Calculated properties

Task: estimate the r²SCAN result for cubic perovskite cesium strontium trifluoride.
Answer: n(Cs 5p) per atom summed over filled states 5.9, occupied Cs 5p band center relative to the valence band maximum -4.83 eV, n(F 2p) per atom summed over filled states 5.8 and occupied F 2p band center relative to the valence band maximum -0.46 eV